First-principles data

α-cristobalite SiO2(101) terminated by 4.9 non-geminal single silanol groups per nm², reaction O-SiMe2(OMe)* + O3 → O-SiMe(OMe)(OOOMe)* (oxidant's insertion; following O-H* + SiMe2(OMe)2 → O-SiMe2(OMe)* + MeOH; the grafted Si is bonded to one O of the surface), 1.63 nm² surface cell / r2SCAN+rVV10 / length of the newly formed Si-O bond in the product 1.68 Å / length of the newly formed C-O bond in the product 1.43 Å
amorphous Si3N4 with 4.3 NH2 and 4.3 NH per nm², etch step (*N)2Si(OH)2 + H2O(g) + H2O(g) → (*N)Si(OH)3 + *NH + H2O(g) (H2O breaking the Si-N back bond, with a second H2O as the proton's relay; once the site has reacted with 1 H2O), at the Si that starts bonded to O at 1.63, O at 1.66, N at 1.75 and N at 1.79 Å, whose 1.75 Å bond breaks, 1.16 nm² cell / r2SCAN+rVV10 (remark: its edge-sharing tetrahedra may be unusually reactive; one patch of a glass that a learned potential made; one site of one small amorphous model; the surface is metastable, as it has a lower form) / new Si-O bond length in the product 1.68 Å / new N-H bond length in the product 1.02 Å
Si(111):H (1 H per top Si), etch step (*Si)3Si(OH) + H2O(g) + NH3(g) → (*Si)2Si(OH)2 + *SiH + NH3(g) (H2O breaking the Si-Si back bond, with NH3 as the proton's relay), 1.15 nm² surface cell / r2SCAN+rVV10 / new Si-O bond length in the product 1.66 Å / new Si-H bond length in the product 1.49 Å